Computed values

transition-state theory on PBE0-D3(BJ) run on gas-phase reaction GeH3(NEtMe) → GeH3(NHMe) + C2H4 (remark: not checked against measurements) finished: log10 of the high-pressure rate constant in s⁻¹ (200 °C) = -16.0, log10 of the high-pressure rate constant in s⁻¹ (300 °C) = -10.9, log10 of the high-pressure rate constant in s⁻¹ (400 °C) = -7.3
transition-state theory on CCSD(T)//PBE0-D3(BJ) run on gas-phase reaction In(vinyl)3 → InH(vinyl)2 + C2H2 (remark: not checked against measurements) finished: log10 of the high-pressure rate constant in s⁻¹ (200 °C) = -10.7, log10 of the high-pressure rate constant in s⁻¹ (300 °C) = -6.2, log10 of the high-pressure rate constant in s⁻¹ (400 °C) = -3.1
transition-state theory on r2SCAN-D4//PBE0-D3(BJ) run on gas-phase reaction B(OEt)3 → BH(OEt)2 + MeCHO (remark: not checked against measurements) finished: log10 of the high-pressure rate constant in s⁻¹ (200 °C) = -16.2, log10 of the high-pressure rate constant in s⁻¹ (300 °C) = -11.0, log10 of the high-pressure rate constant in s⁻¹ (400 °C) = -7.2
transition-state theory on ωB97M(2)//PBE0-D3(BJ) run on gas-phase reaction GaH2Cl → GaH + HCl (remark: not checked against measurements) finished: log10 of the high-pressure rate constant in s⁻¹ (200 °C) = -12.2, log10 of the high-pressure rate constant in s⁻¹ (300 °C) = -7.6, log10 of the high-pressure rate constant in s⁻¹ (400 °C) = -4.4
transition-state theory on r2SCAN-D4//PBE0-D3(BJ) run on gas-phase reaction P(NHMe)3 → PH(NHMe)2 + HN=CH2 (remark: not checked against measurements) finished: log10 of the high-pressure rate constant in s⁻¹ (200 °C) = -14.7, log10 of the high-pressure rate constant in s⁻¹ (300 °C) = -9.8, log10 of the high-pressure rate constant in s⁻¹ (400 °C) = -6.4
transition-state theory on ωB97M-V//PBE0-D3(BJ) run on the gas-phase reaction AlMe2(OiPr) → AlMe2(OH) + propene (remark: not checked against measurements) finished: log10 of the high-pressure rate constant in s⁻¹ (200 °C) = -15.7, log10 of the high-pressure rate constant in s⁻¹ (300 °C) = -10.6, log10 of the high-pressure rate constant in s⁻¹ (400 °C) = -6.9
transition-state theory on r2SCAN-D4//ωB97M-V run on the gas-phase reaction S(OEt)2 → S(OH)(OEt) + C2H4 (remark: not checked against measurements) finished: log10 of the high-pressure rate constant in s⁻¹ (200 °C) = -8.8, log10 of the high-pressure rate constant in s⁻¹ (300 °C) = -4.8, log10 of the high-pressure rate constant in s⁻¹ (400 °C) = -2.0
transition-state theory on ωB97M(2)//PBE0-D3(BJ) run on gas-phase reaction AgEt → AgH + C2H4 (remark: not checked against measurements) finished: log10 of the high-pressure rate constant in s⁻¹ (200 °C) = -11.7, log10 of the high-pressure rate constant in s⁻¹ (300 °C) = -7.4, log10 of the high-pressure rate constant in s⁻¹ (400 °C) = -4.3
transition-state theory on ωB97M(2)//PBE0-D3(BJ) run on gas-phase reaction InCl2(NHiPr) → InHCl2 + HN=CMe2 (remark: not checked against measurements) finished: log10 of the high-pressure rate constant in s⁻¹ (200 °C) = -2.4, log10 of the high-pressure rate constant in s⁻¹ (300 °C) = 0.3, log10 of the high-pressure rate constant in s⁻¹ (400 °C) = 2.2
transition-state theory on CCSD(T)//PBE0-D3(BJ) run on gas-phase reaction SiH3(OiPr) → SiH4 + Me2CO (remark: not checked against measurements) finished: log10 of the high-pressure rate constant in s⁻¹ (200 °C) = -19.5, log10 of the high-pressure rate constant in s⁻¹ (300 °C) = -13.9, log10 of the high-pressure rate constant in s⁻¹ (400 °C) = -9.9
transition-state theory on ωB97M-V//PBE0-D3(BJ) run on gas-phase reaction AlMe2(StBu) → AlMe2(SH) + Me2C=CH2 (remark: not checked against measurements) finished: log10 of the high-pressure rate constant in s⁻¹ (200 °C) = -11.9, log10 of the high-pressure rate constant in s⁻¹ (300 °C) = -7.3, log10 of the high-pressure rate constant in s⁻¹ (400 °C) = -4.1
transition-state theory on ωB97M(2)//PBE0-D3(BJ) run on gas-phase reaction SnH3(OMe) → SnH4 + HCHO (remark: not checked against measurements) finished: log10 of the high-pressure rate constant in s⁻¹ (200 °C) = -13.1, log10 of the high-pressure rate constant in s⁻¹ (300 °C) = -8.6, log10 of the high-pressure rate constant in s⁻¹ (400 °C) = -5.4
transition-state theory on CCSD(T)//PBE0-D3(BJ) run on the gas-phase reaction Si(iBu)F3 → SiHF3 + Me2C=CH2 (remark: not checked against measurements) finished: log10 of the high-pressure rate constant in s⁻¹ (200 °C) = -22.3, log10 of the high-pressure rate constant in s⁻¹ (300 °C) = -16.2, log10 of the high-pressure rate constant in s⁻¹ (400 °C) = -11.8
transition-state theory on PBE0-D3(BJ) run on gas-phase reaction InH2(CF3) → InH + CHF3 (remark: not checked against measurements) finished: log10 of the high-pressure rate constant in s⁻¹ (200 °C) = -9.8, log10 of the high-pressure rate constant in s⁻¹ (300 °C) = -5.8, log10 of the high-pressure rate constant in s⁻¹ (400 °C) = -2.9
transition-state theory on ωB97M(2)//PBE0-D3(BJ) run on gas-phase reaction V(NtBu)(OtBu)3 → V(NtBu)(OH)(OtBu)2 + Me2C=CH2 (remark: not checked against measurements) finished: log10 of the high-pressure rate constant in s⁻¹ (200 °C) = -10.4, log10 of the high-pressure rate constant in s⁻¹ (300 °C) = -6.1, log10 of the high-pressure rate constant in s⁻¹ (400 °C) = -3.0
transition-state theory on ωB97M(2)//PBE0-D3(BJ) run on gas-phase reaction B(tBu)Cl2 → BHCl2 + Me2C=CH2 (remark: not checked against measurements) finished: log10 of the high-pressure rate constant in s⁻¹ (200 °C) = -7.1, log10 of the high-pressure rate constant in s⁻¹ (300 °C) = -3.7, log10 of the high-pressure rate constant in s⁻¹ (400 °C) = -1.3
transition-state theory on ωB97M-V//PBE0-D3(BJ) run on gas-phase reaction InMe2(OMe) → InHMe2 + HCHO (remark: not checked against measurements; the saddle lies below the separated products) finished: log10 of the high-pressure rate constant in s⁻¹ (200 °C) = -1.1, log10 of the high-pressure rate constant in s⁻¹ (300 °C) = 1.4, log10 of the high-pressure rate constant in s⁻¹ (400 °C) = 3.2
transition-state theory on ωB97M-V//PBE0-D3(BJ) run on gas-phase reaction Al(NiPr2)3 → Al(NHiPr)(NiPr2)2 + propene (remark: not checked against measurements) finished: log10 of the high-pressure rate constant in s⁻¹ (200 °C) = -17.1, log10 of the high-pressure rate constant in s⁻¹ (300 °C) = -11.8, log10 of the high-pressure rate constant in s⁻¹ (400 °C) = -8.1
transition-state theory on CCSD(T)//PBE0-D3(BJ) run on gas-phase reaction In(NEtMe) → InH + MeN=CHMe (remark: not checked against measurements; the saddle lies below the separated products) finished: log10 of the high-pressure rate constant in s⁻¹ (200 °C) = 0.0, log10 of the high-pressure rate constant in s⁻¹ (300 °C) = 2.4, log10 of the high-pressure rate constant in s⁻¹ (400 °C) = 4.1
transition-state theory on ωB97M-V//PBE0-D3(BJ) run on gas-phase reaction HfCl3(OiPr) → HfCl3(OH) + propene (remark: not checked against measurements) finished: log10 of the high-pressure rate constant in s⁻¹ (200 °C) = -12.6, log10 of the high-pressure rate constant in s⁻¹ (300 °C) = -8.0, log10 of the high-pressure rate constant in s⁻¹ (400 °C) = -4.8
transition-state theory on ωB97M(2)//PBE0-D3(BJ) run on gas-phase reaction Sn(OMe)4 → SnH(OMe)3 + HCHO (remark: not checked against measurements) finished: log10 of the high-pressure rate constant in s⁻¹ (200 °C) = -10.9, log10 of the high-pressure rate constant in s⁻¹ (300 °C) = -6.6, log10 of the high-pressure rate constant in s⁻¹ (400 °C) = -3.7
transition-state theory on ωB97M-V//PBE0-D3(BJ) run on gas-phase reaction Si(NMe2)4 → SiH(NMe2)3 + MeN=CH2 (remark: not checked against measurements) finished: log10 of the high-pressure rate constant in s⁻¹ (200 °C) = -24.1, log10 of the high-pressure rate constant in s⁻¹ (300 °C) = -17.6, log10 of the high-pressure rate constant in s⁻¹ (400 °C) = -13.0
transition-state theory on r2SCAN-D4//PBE0-D3(BJ) run on the gas-phase reaction BMe2(NHiPr) → BHMe2 + HN=CMe2 (remark: not checked against measurements; the saddle lies below the separated products) finished: log10 of the high-pressure rate constant in s⁻¹ (200 °C) = -10.1, log10 of the high-pressure rate constant in s⁻¹ (300 °C) = -6.0, log10 of the high-pressure rate constant in s⁻¹ (400 °C) = -3.1
transition-state theory on ωB97M-V//PBE0-D3(BJ) run on the gas-phase reaction SiF3(NEtMe) → SiF3(NHMe) + C2H4 (remark: not checked against measurements) finished: log10 of the high-pressure rate constant in s⁻¹ (200 °C) = -21.2, log10 of the high-pressure rate constant in s⁻¹ (300 °C) = -15.1, log10 of the high-pressure rate constant in s⁻¹ (400 °C) = -10.8